DFT results

rev-vdW-DF2 on r2SCAN+rVV10 geometries run on organosilicate glass (SiCOH) with CH2 as a quarter of its bridges (modelled as Si32C16O48H32), one HF molecule, at one cell's bottleneck, in a ring of 9 Si, 3 C and 6 O atoms, centred 1.52 Å from the nearest atom of the undisturbed glass, closest contact F to H 2.17 Å (remark: not checked against measurements; the glass is a bond-switching model) finished: permeation barrier (highest point on the lowest-barrier path through the glass, relative to the free gas) = -0.04 eV, migration barrier from the lowest-energy site to the highest saddle point on the most favorable path through the glass = 0.50 eV
r2SCAN+rVV10 run on hydrogenated amorphous carbon (a-C:H, 36 at.% H, C96H54 cell), one N2 molecule, bottleneck site of one cell, centred 1.52 Å from the nearest atom of the original gas-free glass, encircled by 25 C ring atoms, nearest contact nitrogen to hydrogen at 2.10 Å (remark: not checked against measurements; the glass is a bond-switching model; for the intact gas, which may also react with the glass) finished: permeation barrier (highest point on the lowest-barrier path through the glass, relative to the free gas) = 1.83 eV, migration barrier from the lowest-energy site to the highest saddle point on the most favorable path through the glass = 1.60 eV, zero-point vibrational energy correction to the permeation barrier height = 0.06 eV